Simulation summary

Formula	Symmetry	Method	Remark	Energy of mixing from Pb4STe3 and Pb4SSe3 in the P4/mmm structure [meV/atom]
tetragonal ordered PbS0.25Te0.5Se0.25	#139	DFT (LDA)	doubtful: it includes the strain energy of another functional's geometry	11.62
Pb8S2TeSe5	I4/mmm	MS1	doubtful: it includes the strain energy of another functional's geometry	6.683